Computed values

## BaF2(111) on TmOI(001)
r2SCAN+rVV10 results
work of separation: 0.241 J/m²
shortest interatomic distance across the interface: 3.48 Å
interface dipole potential step ΔV: 0.0933 eV

## RuO2(100) on Hf3AlN(010)
r2SCAN+rVV10 results
work of separation: 7.19 J/m²
shortest interatomic distance across the interface: 2.00 Å
contact potential across the interface: 1.46 eV

## Fm-3m NaI(110) on P-62m CaP(10-10)
r2SCAN+rVV10 results
work of separation: 0.733 J/m²
shortest interatomic distance across the interface: 2.74 Å
interface dipole potential step ΔV: -0.359 eV

## GeF2(101) on rhombohedral Al2O3(01-12)
r2SCAN+rVV10 results
work of separation: 1.45 J/m²
shortest interatomic distance across the interface: 1.76 Å
interface dipole potential step ΔV: -0.600 eV